SrGeO3 (Pm-3m) by r2SCAN+rVV10 -> ρ 6.34 g/cm^3, energy relative to competing phases 42 meV per atom, cohesive energy 5.44 eV per atom; vs measured: SrGeO3 (triclinic, P-1): density = 4.47 g/cm³ (direct density measurement)
MgCN₂ (I4̄2d) by a fit to the RPA's screening (on r2SCAN's bands) -> inverse screening length μ 1.53 Å⁻¹
Ni₃La₄O₁₂ (C2/m) by r²SCAN -> net magnetic moment μ 0.00 μ_B/atom
(011̄3)-oriented ZrHfMgCN₂ surface (P3m1) by r²SCAN -> surface energy γ 1.70 J/m²
Ba₅Cs₂S₂ (P3̄m1) by r2SCAN+rVV10 -> mean atomic volume 56.0 A^3/atom
Nb₂BiS₄ (R3̄m) by r2SCAN+rVV10 -> calculated band gap 0.00 eV
KSnP (R3m) by HSE06+D3 -> mean atomic volume 27.9 A^3/atom
TlHg₂Ca₄KC₁₆ (C2/m) by r2SCAN+rVV10 -> net magnetic moment μ 0.00 μ_B/atom